## 4H-CSi, defect pair of an O substitutional on C and a N substitutional on C, polytype 4H, defect charge -1, local symmetry C1
HSE06 at r2SCAN's lattice results
average distance between the defect O atom and 2 neighboring Si atoms: 1.652 Å
average distance between the defect N atom and 3 neighboring Si atoms: 1.768 Å